At the binary-encounter-Bethe (BEB) theory on G0W0 levels//ωB97X-D3(BJ) level, gaseous LaMeCl2 (name: dichloro(methyl)lanthanum) (remark: not checked against measurements) shows an electron collisional ionisation rate coefficient in a Maxwellian plasma with kT_e = 2 eV of 5.9e-16 m³/s, an electron collisional ionisation rate coefficient in a Maxwellian plasma with kT_e = 3 eV of 4.6e-15 m³/s, an electron collisional ionisation rate coefficient in a Maxwellian plasma with kT_e = 5 eV of 2.8e-14 m³/s and an electron collisional ionisation rate coefficient in a Maxwellian plasma with kT_e = 10 eV of 1.3e-13 m³/s. At the r2SCAN+rVV10//rev-vdW-DF2 level, the reaction Ni(CH2CHCH2)(Cp)* + H* → Ni(CH2CHCH2)* + CpH* on Al-terminated NiAl(100) (remark: the same calculation in rev-vdW-DF2 missed its lab check; only an estimate, as no saddle converged) shows an E$_{a}$ relative to separately adsorbed reactants of 0.97 eV. According to r²SCAN, Ge at an interstitial site (Ge$_{i}$) in ZrC [Fm-3m] (remark: not checked against measurements; it pushes an atom of C off its site) has a solution energy of Ge relative to bulk Ge of 5.71 eV. According to r2SCAN+rVV10, the ligand transfer F* + AlCl2(CH3) → Cl* + AlFCl(CH3), which hands Cl to a top Al atom (originally bonded to 4 F and 2 O) on a-AlOF (in-plane supercell area: 1.39 nm2) (remark: one site of one small amorphous model; the starting site has a lower form) has a length of the newly formed Cl-Al bond in the product of 2.60 Å. According to HSE, substitutional Pt on the Ga site (Pt$_{Ga}$) in zinc blende GaP (net magnetization 2 μB (q = +1), 3 μB (q = 0)) (remark: the spin is unsure; such energies were too low in their lab check) has a vertical emission energy for radiative capture of an electron by the defect in charge state +1 of 1.82 eV, a vertical photoionisation energy for electron release from charge state 0 of 2.09 eV, a classical (Franck-Condon) emission energy for radiative hole capture at charge 0 of 0.17 eV and an E$_{opt}$ (vertical), hole photoionization to the valence band from charge +1 of 0.44 eV. According to r2SCAN ΔSCF on r2SCAN+rVV10 geometries, a surface O atom (bonded to Si, and to Sb of the adsorbate; 0.4 Å below the adsorbate-free surface's top heavy atom) beside the adsorbed product of the step O-Sb(OEt)2* + H → O-Sb(OEt)(OCHMe)* + H2 (earlier: Sb(OEt)3 binds at O-H and loses OEt as EtOH) on α-cristobalite SiO$_{2}$(101) with 4.9 Q³ silanols/nm² (adsorbed at an areal density of 0.61/nm²) (remark: its lab check passed, but had no case like this; the product may have lower forms) has an initial-state part of BE(O 1s) − BE(substrate O 1s) of -0.30 eV. According to r2SCAN molecular dynamics, the recoil ejection of F from the surface of initially bare Mo(110), then modified (added F: 1.2 per nm²) (kick along the outward normal to the F atom, which has 3 F-Mo bonds to the surface and is outermost, 0.84 nm² cell at 0 K, one trajectory after a recoil of 5.442 eV) (remark: the fragment may still share charge with the slab where its flight was stopped) has a F height change z(7.44 fs) − z(0) of 0.54 Å, a F height change z(15.84 fs) − z(0) of 1.07 Å, a F height change z(24.03 fs) − z(0) of 1.51 Å, a F height change z(35.73 fs) − z(0) of 2.04 Å, a F height change z(49.63 fs) − z(0) of 2.57 Å and a F height change z(62.33 fs) − z(0) of 3.02 Å. At the rev-vdW-DF2 level, the band of the As-S stretch of S bonded to As and two Ga (one mode per cell) on GaAs(100)-(2×2), ending in As-S pairs (slab model with a cell area of 1.3 nm²) shows an average length of the bonds undergoing the stretching vibration of 2.373 Å. At the PBE0-D3(BJ)/SMD//B3LYP-D4 level, the aqueous cleavage of the Ge-Ge bond of GeH(GeH3)(OH)-GeH3 (a cluster model of germanium) by acid hydrolysis with H3O⁺ (3 further explicit waters, etchant at 1 mol/L, direct path with no adduct) (remark: this method missed its lab check; the change with temperature is unreliable; probably too high, as the hydronium must stay beside the bond; ωB97M-V's barriers for Ge and SiGe are far above those from measured etch rates) shows a log₁₀(k$_{TST}$/s⁻¹) per bond (80 °C, [etchant] = 1 M) of -13.6 and a log₁₀(k$_{TST}$/s⁻¹) per bond (160 °C, [etchant] = 1 M) of -10.5. At the r2SCAN on r2SCAN+rVV10 geometries level, a freestanding (101)-oriented tetragonal Hf$_{0.5}$Zr$_{0.5}$O$_{2}$ (P42/nmc) thin film with a thickness of 6 cation layers (3.6 × 3.6 × 5.2 Å indexing cell, Hf and Zr planes alternating, bare, 2 Hf replaced by Sc with 1 O vacancy per 45 Å², dopants in the central layers) (remark: not checked against measurements; the doped film is only metastable; includes a rearrangement of a face) shows a solution energy of Sc taking up bixbyite Sc$_{2}$O$_{3}$ and giving off monoclinic HfO$_{2}$ of 0.329 eV per Sc and a vacuum-level step change abs(ΔE$_{vac}$(doped) − ΔE$_{vac}$(undoped)) of 0.35 eV. At the optB88-vdW//rev-vdW-DF2 level, atomic O adsorbed on Si/Ti-terminated C54-TiSi2(131) (axes a < b < c) (remark: the same calculation in rev-vdW-DF2 missed its lab check) shows a formation energy relative to H$_{2}$O(g) and H$_{2}$(g) of -2.02 eV. At the ωB97M-V//ωB97X-D3(BJ) level, the product complex of the gas-phase ligand exchange MoH2Cp2 + TiCl4 → MoHCp2Cl + TiHCl3 (in the singlet electronic state) (remark: not checked against measurements) shows a ΔH(298 K) relative to separated reactants of 18.4 kJ/mol. At the harmonic transition-state theory on RPBE//rev-vdW-DF2 level, the reaction Co(iPr-amd)2* → Co(iPr-amd)* + iPr-amd* on Co/Si-terminated CoSi(100) precovered with 5.1 Cl per nm² (1.56 nm² cell, iPr-amd: N,N'-diisopropylacetamidinate) (remark: includes a transfer of charge that depends on the cell, and is probably overstated; the surface itself rearranges; the layer rearranges into a higher form than its reference, and a lower one may exist; a lower path may have been missed; no saddle was found on the path; may be too fast, as any rise to the separated fragments isn't counted; may be bound too weakly, as this method favours another spin) shows a 200 °C forward rate constant, log10(k/s⁻¹) of -48.5, a 300 °C forward rate constant, log10(k/s⁻¹) of -38.7 and a 400 °C forward rate constant, log10(k/s⁻¹) of -31.8. At the LAK on r2SCAN geometries level, a Zn atom (bonded to 4 O; 3.61 Å from the defect) at an O vacancy holding one H (charge -1; as H on metal; the missing O was bonded to 1 In and 3 Zn; nearest metals Zn at 1.9 Å, Zn at 2.0 Å, Zn at 2.1 Å, In at 2.2 Å and Zn at 3.1 Å) in a-InZnO (In:Zn = 1:3) (remark: such values missed their lab check; a learned potential made the glass; it may ionize in a larger cell; metals trap two of the electrons, and in HSE06 such forms are almost never as stable as charge +1) shows a ⁶⁷Zn quadrupole coupling C_Q (eQV_zz/h) of -17.3 MHz. According to r2SCAN + T-matrix, substitutional Er on the Si site (Er$_{Si}$) in zinc blende Ge$_{0.5}$Si$_{0.5}$ [F-43m] (ordered model, q = +1, Er relaxed off-site) (remark: not checked against measurements; rough, as its electronic state depends on the k-points; the real, disordered material conducts heat much less well; sensitive to a small gap between the defect's levels) has a frequency of the lowest phonon-scattering resonance, sharp or broad, determined from scattering phase shifts of 1.2 THz. According to DD-PBE0 on HSE06 geometries, a vacancy on the Zn sublattice paired with substitutional Ag on the Zn site (V$_{Zn}$–Ag$_{Zn}$) in wurtzite ZnO (charge state -2, total spin 1/2, point group approx. Cs) has an integrated spin density summed over all Ag sites of 0.45 electrons, an integrated spin density summed over all O sites of 0.53 electrons and an integrated spin density summed over all Zn sites of 0.02 electrons. At the LAK on r2SCAN geometries level, an O atom (bonded to 3 In and 1 Zn; 3.24 Å from the defect) at interstitial H (charge -1; as H on metal; nearest metals In at 1.9 Å, In at 2.2 Å, Ga at 2.9 Å, Zn at 2.9 Å and In at 3.1 Å) in amorphous oxide with a metal composition of In:Ga:Zn = 10:1:1 (remark: such values missed their lab check; a learned potential made the glass; usually not the lowest form at this charge) shows a ¹⁷O quadrupole coupling constant (C_Q) of -1.62 MHz. According to r²SCAN, substitutional Ga at the Σ9 (221)[1-10] symmetric tilt grain boundary of fcc Ag (uniaxial tensile strain along the GB normal at 0 K with fixed transverse dimensions, one gallium atom per 0.51 nm² of GB, bicrystal of 80 sites, 5.8 Å wide at its narrowest, 14 Å between GBs, strain measured from the undoped bicrystal's length) (remark: a rearranged structure's, as it gave way in part first, so it may depend much on the loading steps) has a distance between the Ag-Ga neighbours that the load stretches most (at the highest stress) of 4.29 Å, a maximum cavity radius at peak stress, measured to the closest nucleus of 2.6 Å and a maximum transverse slip between neighbouring atoms at the ideal strength point of 1.2 Å. At the HSE level, Pt at an interstitial site (Pt$_{i}$) in quartz-type GeO$_{2}$ (in the lowest-lying minimum on its diffusion path) (remark: a rival form or path lies close; not checked against measurements) shows an Ω$_{rel}$ at q = 0 of 23.9 Å3. At the r²SCAN level, substitutional P on the Si site paired with substitutional F on the O site (P$_{Si}$–F$_{O}$) in ZrSiO$_{4}$ [I4$_{1}$/amd] (charge 0, Cs symmetry, atom: the defect's F, with 2 Zr and 2 O as neighbours) shows an Einstein frequency along the stiffest axis (all other atoms fixed) of 462 cm^-1, a middle principal Einstein frequency of the atom with the rest of the lattice held fixed of 350 cm^-1 and a lowest principal Einstein frequency of the atom with the rest of the lattice held fixed of 189 cm^-1. At the ωB97M-V/C-PCM//B3LYP-D4 level, the aqueous cleavage of the Ge-Si bond of GeH2(SiH3)-SiH3 (a cluster model of SiGe) by water (6 further explicit waters, in pure water, direct path with no adduct) (remark: this method missed its lab check; in ωB97M-V/SMD it lies below a neighboring minimum, so is no barrier from that side) shows a TS2 free energy vs. free reactants (2 H transfers, 25 °C) of 188.1 kJ/mol. According to HSE, substitutional Y on the Zr site paired with substitutional Si on the Zr site (Y$_{Zr}$–Si$_{Zr}$) in baddeleyite (ZrO$_{2}$) (charge 0, spin 1/2, about C1 symmetry, nucleus: Zr with 7 O at 2.03 to 2.28 Å, 4.24 Å from the atom with the most spin) (remark: a lower, rearranged state exists; the isotropic part is numerically unsure by about 3 MHz; the isotropic part lacks core polarization) has a ⁹¹Zr principal hyperfine coupling constant of smallest magnitude of -20.6 MHz, a ⁹¹Zr hyperfine interaction tensor eigenvalue of second-largest magnitude of -20.9 MHz and a zirconium-91 principal hyperfine coupling (largest in magnitude) of -38.3 MHz. At the HSE level, H at an interstitial site (H$_{i}$) in cubic Sc$_{2}$O$_{3}$ [Ia-3] (net magnetization 1 μB (q = 0), 0 μB (q = -1)) (remark: one charge is never the lowest (negative U)) shows a (0/-) charge transition level above the VBM of 2.19 eV and a (0/-) charge transition level below the CBM of 3.52 eV. According to HSE06//r2SCAN+rVV10, Pt/H/Si(100)-(2×1) (single Pt adatom, one H per dimer atom) (remark: the same calculation in r2SCAN+rVV10 missed its lab check on barriers; the adatom is metastable, as it's lower once it enters or rearranges the surface; it may sink or react before it hops) has an activation energy for adatom hopping along the easiest direction of 0.604 eV and a hopping diffusion barrier along the second easiest direction of 0.887 eV. According to GGA-PBEsol, the band of the O-H stretch of hydrogen-bonded OH bonded to two Zn (the lower in wavenumber of 2 such; one mode per cell) at the reacting site after the step O-MoO2Cl* + H2O → O-MoO2(OH)* + HCl (earlier: MoO2Cl2 binds at O-H and loses Cl as HCl) on amorphous InGaZnO$_{4}$ with a surface OH density of 6.9 nm⁻² (slab model with a cell area of 1.2 nm²) (remark: such values missed their lab check in r2SCAN+rVV10; one small patch, and a learned potential made the glass; the product may have lower forms) has a harmonic normal-mode frequency of 3231 cm^-1. At the PBE0-D3(BJ)//ωB97X-D3(BJ) level, the gas-phase dissociative ionization e⁻ + InH(NMe2)2 → InH(NMe2) + NMe2⁺ (rearranged) + 2 e⁻ (remark: not checked against measurements) shows a reaction threshold energy from thermochemistry at 0 K of 8.22 eV. At the r²SCAN level, substitutional Y on the Ti site (Y$_{Ti}$) in RuTi [Pm-3m] shows a Bader charge on Y of 1.45 e, a magnetic moment on the Y atom of 0 Bohr magnetons, an Ω$_{rel}$ of 9.6 Å3, a minimum Y-Ru distance of 2.75 Å and a minimum Y-Ti distance of 3.12 Å. At the optB88-vdW//rev-vdW-DF2 level, adsorbed SiH$_{2}$I on the silicon-terminated (10-12) surface of NbSi$_{2}$ already bearing 7.8 CH$_{3}$ per square nanometer (periodic surface cell of 1.53 square nanometres) (remark: the same calculation in rev-vdW-DF2 missed its lab check on clean surfaces; the surface itself rearranges; an adsorbed state may be short-lived; may include a further rebuilding of the surface) shows an energy of formation from SiH$_{4}$(g), HI(g) and H$_{2}$(g) of -0.91 eV. According to transition-state theory on r2SCAN+rVV10, one H2 molecule in ZnSnO$_{3}$ (amorphous) (remark: not checked against measurements; a learned potential made the glass; for the intact gas, which may also react with the glass; uncertain by an order of magnitude or more; a real film may be far more permeable; in some cells one of the path's saddles is unconfirmed, so the barrier may be too low, or a lower path may be missing, or the gas reacts beyond the saddle, or the energy may include a settling of the glass) has a log₁₀[P/(mol m⁻¹ s⁻¹ Pa⁻¹)] for the dilute gas at 25 °C, 3-cell median of -44.1, a log₁₀[P/(mol m⁻¹ s⁻¹ Pa⁻¹)] for the dilute gas at 200 °C, 3-cell median of -32.9 and a log₁₀[P/(mol m⁻¹ s⁻¹ Pa⁻¹)] for the dilute gas at 400 °C, 3-cell median of -27.2. According to r²SCAN, an O atom (bonded to 2 Ga and 2 Zn; 3.17 Å from the defect) at an O vacancy holding two H (charge 0; as two H on metals; the missing O was bonded to 2 Ga and 1 Zn; nearest metals Zn at 1.7 Å, Ga at 2.3 Å, Ga at 2.3 Å, Zn at 3.4 Å and Ga at 3.4 Å) in amorphous Ga-Zn oxide (Ga:Zn = 1:2) (remark: such values missed their lab check; a learned potential made the glass) has a ¹⁷O quadrupole coupling constant (C_Q) of 1.97 MHz and an EFG asymmetry parameter η of 0.77. According to r2SCAN + T-matrix and Boltzmann transport, B at an interstitial site (B$_{i}$) in wurtzite GaN [P6$_{3}$mc] (1×10²⁰ cm⁻³ of defects in the +1 charge state, neglecting phonon-carrier scattering) (remark: this method missed its lab check on dopants that give free carriers; the defect's scattering is probably a little low) has a ⟨τ$_{ph}$-def⁻¹⟩ at 1 THz (IFC perturbation only) of 0.097 ns⁻¹, a ⟨τ$_{ph}$-def⁻¹⟩ at 1.5 THz (IFC perturbation only) of 0.55 ns⁻¹, a ⟨τ$_{ph}$-def⁻¹⟩ at 2 THz (IFC perturbation only) of 2.1 ns⁻¹, a ⟨τ$_{ph}$-def⁻¹⟩ at 3 THz (IFC perturbation only) of 25 ns⁻¹, a ⟨τ$_{ph}$-def⁻¹⟩ at 4 THz (IFC perturbation only) of 110 ns⁻¹ and a ⟨τ$_{ph}$-def⁻¹⟩ at 6 THz (IFC perturbation only) of 48 ns⁻¹. At the r2SCAN with HSE06 band edges + a polaron self-interaction correction level, Hf on Mg's site in MgZn3Se4 [P-43m] (an ordered alloy) (remark: spin-orbit coupling matters here, and is left out; less sure for a partly filled d or f shell; the host's gap may be too narrow) shows a (2+/+) charge transition level above the VBM of 1.79 eV and a (2+/+) charge transition level below the CBM of 0.85 eV.